r2SCAN+rVV10//rev-vdW-DF2 gives the reaction CH3CCHC* → CH2CCHC* + H* on Si-terminated HfSi(210) (axes b < c < a) (remark: not checked against measurements) a ΔE_rxn (species adsorbed separately) of 0.40 eV.
HSE06-D3(BJ)//r2SCAN+rVV10 with a CCSD(T) cluster correction predicts that the etch step (*N)2(*NH)SiCl + HF(g) + H2O(g) → (*N)2SiClF + *NH2 + H2O(g) (HF breaking the Si-N back bond (to *NH), with H2O as the proton's relay) on β-Si₃N₄(0001) with Cl and NH coverages of 6.0 and 6.0 nm⁻² (1.50 nm² surface cell) (remark: not checked against measurements; the path runs on past a lower adduct) has an overall reaction energy (isolated reactants to isolated products) of 1.51 eV, a reaction energy from separated reactants to adsorbed products of 1.31 eV and an E_des of the gaseous product of 0.20 eV.
RPBE//r2SCAN+rVV10 predicts that the etch step F2(g) → 2 F (each on 2 Sr) (F2 breaking its F-F bond) on tetragonal SrTiO₃(001) (clean, SrO-terminated) (1.21 nm² surface cell) (remark: not checked against measurements) has a reaction energy with the separated reactants as the zero of energy of -4.14 eV.
rev-vdW-DF2 on r2SCAN+rVV10 geometries predicts that the reaction C=C + NH3 → C(NH2)-CH of one molecule with one C=C bond in hydrogenated amorphous carbon (a-C:H, 36 at.% H, C₉₆H₅₄ cell) (at one 1.36 Å bond picked for a low transition state, with the attacked C bonded to 3 C, and the double bond's other C to 3 C at angles of 117° and 124° to the bond) (remark: the same calculation in r2SCAN+rVV10 missed its lab check on reaction energies; the glass is a bond-switching model) has a ΔE_rxn (vs. free molecule + empty glass, negative = favourable) of -0.25 eV.
RPBE//rev-vdW-DF2 predicts that C₂H₆* → C₂H₅* + H* on the Al-terminated NiAl(100) surface (remark: not checked against measurements) has a ΔE_rxn (species adsorbed separately) of -0.33 eV.
optB88-vdW//rev-vdW-DF2 gives the reaction cyclo[CH(SiCl2)CHCHCHCH]* → (Cp)* + SiCl2* on Si/Ti-terminated C54-TiSi2(131) (axes a < b < c) (remark: not checked against measurements) a ΔE_rxn (species adsorbed separately) of -1.27 eV.
PBE0-D3(BJ) on r2SCAN+rVV10 geometries predicts that the reaction Si-O + HBr → Si-Br + H-O of one molecule with one Si-O bond in non-crystalline SiOCN with 11 atom % H (represented by Si₄₀O₄₀N₁₈C₁₀H₁₄) (at a single typical bond 1.61 Å long, where the attacked Si has 2 Si–O, 1 Si–N and 1 Si–C bonds and the leaving O has 2 O–Si bonds 152° apart) (remark: the same calculation in r2SCAN+rVV10 missed its lab check on reaction energies; the glass is a bond-switching model; the attacked bond doesn't fully break) has a ΔE_rxn (vs. free molecule + empty glass, negative = favourable) of 1.38 eV.
optB88-vdW//rev-vdW-DF2 gives CCHCHCHCC* decomposition to CCHCHCHC* + C* on Si-terminated TiSi (210) (axes ordered b < c < a) (remark: not checked against measurements; the surface itself rearranges) a ΔE_rxn (species adsorbed separately) of 0.62 eV.